Simulation summary

gaseous HfCp2(OMe)⁻ (singlet, anion of: bis(cyclopentadienyl)(methoxo)hafnium) was studied in ωB97M-V//ωB97X-D3(BJ) (remark: more diffuse functions might bind the anion more; the ion is at best metastable), where its relative electronic energy of the triplet (singlet = 0) equals 0.48 eV.
Within r2SCAN-D4//ωB97X-D3(BJ), gaseous WO2Me⁻ (singlet, anion of: methyldioxotungsten) is found to have a relative electronic energy of the triplet (singlet = 0) of 0.26 eV.
gaseous HfF⁺ (singlet, cation of: hafnium monofluoride) was studied in r2SCAN-D4//ωB97X-D3(BJ), where its relative electronic energy of the triplet (singlet = 0) equals 0.08 eV.
Within PBE0-D3(BJ)//ωB97X-D3(BJ), gaseous ZrCl2(OH)⁻ (singlet, anion of: dichloro(hydroxo)zirconium) is found to have a relative electronic energy of the triplet (singlet = 0) of 0.12 eV.
Within r2SCAN-D4//ωB97X-D3(BJ), gaseous Zr(NEtMe)2 (name: bis(ethylmethylamido)zirconium) (remark: a ground state's spin is unsure) is found to have a relative electronic energy of the triplet (singlet = 0) of -0.03 eV.
gaseous IrOI2⁺ (singlet, cation of: diiodooxoiridium) was studied in ωB97M-V//ωB97X-D3(BJ) (remark: a ground state's spin is unsure), where its relative electronic energy of the triplet (singlet = 0) equals 0.07 eV.
Within r2SCAN-D4//ωB97X-D3(BJ), gaseous HfCp⁺ (singlet, cation of: (cyclopentadienyl)hafnium) (remark: a ground state's spin is unsure) is found to have a relative electronic energy of the triplet (singlet = 0) of -0.08 eV.
Within B2GP-PLYP-D3(BJ)//ωB97X-D3(BJ), gaseous Ru(CO)2(PMe3) (name: dicarbonyl(trimethylphosphine)ruthenium) is found to have a relative electronic energy of the triplet (singlet = 0) of 0.59 eV.